Simulation summary

Compound; Symmetry; System; Functional; Remark; Result; experimental value
zinc-blende BeS; F-43m; -; HSE06; -; "computed widest gap near the Fermi level 4.062 eV; computed gap between filled and empty levels 4.062 eV"; band gap = 5.5 eV
rhombohedral BaBiO3; R-3; -; HSE06; -; "computed widest gap near the Fermi level 0.763 eV; computed gap between filled and empty levels 0.763 eV"; -
MgPdF6; R-3; Na substituting for Mg, 1 in 4; r²SCANh; -; "computed widest gap near the Fermi level 2.684 eV; computed gap between filled and empty levels 0.000 eV; net spin moment of the cell 1 μB; largest spin moment on one atom 0.128 μB"; -
BaCu₂GeS₃Se; P1; neutral selenium-site vacancy, 32-atom supercell; LC-ωPBE+SOC; -; "computed widest gap near the Fermi level 6.591 eV; computed gap between filled and empty levels 6.591 eV"; -
Mg₃Cd₃Zn₂S₈; P-4; beryllium-for-magnesium substitution (site 1 of 2), 1 out of 6; MS1; -; "computed widest gap near the Fermi level 2.728 eV; computed gap between filled and empty levels 2.728 eV"; -
cubic CaSiO3 perovskite; Pm-3m; Ir substituting for Si, 1 in 7; HSE06; -; "computed widest gap near the Fermi level 2.774 eV; computed gap between filled and empty levels 1.424 eV; net spin moment of the cell 1 μB; largest spin moment on one atom 0.633 μB"; -
Na₂CaSnBr₆; R3; -; revPBE0; -; "computed widest gap near the Fermi level 5.019 eV; computed gap between filled and empty levels 5.019 eV"; -
Sn₃Ge₃STe₅; P1; neutral sulfur self-interstitial, 24-atom supercell; HSE06; -; "computed widest gap near the Fermi level 0.296 eV; computed gap between filled and empty levels 0.296 eV"; -
zincite (ZnO); -; arsenic-for-zinc substitution, 1 out of 24; PBEsol; -; "computed widest gap near the Fermi level 0.813 eV; computed gap between filled and empty levels 0.000 eV"; undoped ZnO (wurtzite, P63mc): band gap = 3.37 eV
CuInSiTe₄; I-4; -; PBEsol; -; "computed widest gap near the Fermi level 0.879 eV; computed gap between filled and empty levels 0.879 eV"; -
SrBi₂O₆; P6₃/mcm; -; HSE06; -; "computed widest gap near the Fermi level 2.606 eV; computed gap between filled and empty levels 2.606 eV"; SrBi2O6 (P-31m): optical gap = 1.93 eV (diffuse reflectance)
Sr₂FeNbO₆; Fm-3m; -; M06-SX; not the ground state; "computed widest gap near the Fermi level 3.450 eV; computed gap between filled and empty levels 3.450 eV; largest spin moment on one atom 4.300 μB"; band gap = 2.06 eV (cubic double perovskite)